First-principles data

SevenNet-0 (machine-learned potential) run on Bi4Cd5Sr (P-3m1, no. 164), -0.5% uniaxial strain along [11-20] (remark: doubtful: the cells may differ in a second way, such as a distortion that only some of them made, so their differences needn't come from the stated change) finished: ΔE vs. the undeformed cell = -1.373 meV per atom, stress along the uniaxial loading direction (positive for tension) = 0.013 GPa
PET-OMat-S (machine-learned potential) run on rock-salt GaN (Fm-3m), +0.75% biaxial strain in the (110) plane finished: ΔE vs. the undeformed cell = 1.587 meV per atom, average in-plane stress (tensile positive) = 3.477 GPa
GGA-PBEsol run on YP5 (P21/m), +3% uniaxial strain along [100], other dimensions held finished: ΔE vs. the undeformed cell = 5.683 meV per atom, stress along the uniaxial loading direction (positive for tension) = 3.107 GPa
PET-MAD-S 1.6 (machine-learned potential) run on RuIr5Ta2Ge4 (I4/mmm, no. 139), +2.4% biaxial strain in the (001) plane finished: ΔE vs. the undeformed cell = 16.42 meV per atom, average in-plane stress (tensile positive) = 7.121 GPa
PET-OMAD-S+D3(BJ) (machine-learned potential) run on Hg3SeTe2 (I-4m2), +3.6% shear strain between [100] and [001] finished: ΔE vs. the undeformed cell = 2.222 meV per atom, τ_shear = 0.626 GPa
PET-OMat-S (machine-learned potential) run on Co4IrTi (F-43m, no. 216), -1.2% uniaxial strain along [001] finished: ΔE vs. the undeformed cell = 1.169 meV per atom, stress along the uniaxial loading direction (positive for tension) = -2.601 GPa
MACE-MPA-0 (machine-learned potential) run on Au3TaTe4 (P-42m), -1% biaxial strain in the (001) plane (remark: doubtful: it relaxed to a cell whose proportions differ from the given one's by over 8%) finished: ΔE vs. the undeformed cell = 0.708 meV per atom, average in-plane stress (tensile positive) = -0.364 GPa
SevenNet-l3i5 (machine-learned potential) run on GaCuSi2O6 (R3, no. 146), +1% biaxial strain in the (0001) plane finished: ΔE vs. the undeformed cell = 2.622 meV per atom, average in-plane stress (tensile positive) = 4.603 GPa
HSE06 hybrid DFT run on UReB3 (P63/mmc), +1.6% uniaxial strain along [11-20] finished: ΔE vs. the undeformed cell = 5.001 meV per atom, stress along the uniaxial loading direction (positive for tension) = 8.712 GPa
PET-OMat-S (machine-learned potential) run on SnTiMg4O8 (P-1, no. 2), -1.5% biaxial strain in the (001) plane finished: ΔE vs. the undeformed cell = 4.321 meV per atom, average in-plane stress (tensile positive) = -3.795 GPa
GGA-PBEsol run on In2B2PAs3 (Cm, no. 8), -0.75% biaxial strain in the (010) plane finished: ΔE vs. the undeformed cell = 1.280 meV per atom, average in-plane stress (tensile positive) = -1.360 GPa
MACE-MPA-0 (machine-learned potential) run on Sc5GeSeS4 (C2/m, no. 12), +3.6% biaxial strain in the (010) plane, other dimensions held finished: ΔE vs. the undeformed cell = 24.60 meV per atom, average in-plane stress (tensile positive) = 4.911 GPa
optB88-vdW run on AuPt2Sr6 (P-31m, no. 162), -1.2% biaxial strain in the (0001) plane finished: ΔE vs. the undeformed cell = 1.380 meV per atom, average in-plane stress (tensile positive) = -0.522 GPa
MACE-MPA-0+D3(BJ) (machine-learned potential) run on C8H8OS2 (P-1, no. 2), +1.5% biaxial strain in the (001) plane (remark: doubtful: it relaxed to a cell whose proportions differ from the given one's by over 8%) finished: ΔE vs. the undeformed cell = 0.357 meV per atom, average in-plane stress (tensile positive) = 0.354 GPa
GFN1-xTB (tight binding) run on Ga3AlO6 (R3, no. 146), +3% biaxial strain in the (0001) plane finished: ΔE vs. the undeformed cell = 16.53 meV per atom, average in-plane stress (tensile positive) = 8.197 GPa
MEAM (force field) run on Co4FeCr3 (I4/mmm, no. 139), +3% biaxial strain in the (001) plane (remark: doubtful: it relaxed to a cell whose proportions differ from the given one's by over 8%) finished: ΔE vs. the undeformed cell = 2.485 meV per atom, average in-plane stress (tensile positive) = 0.281 GPa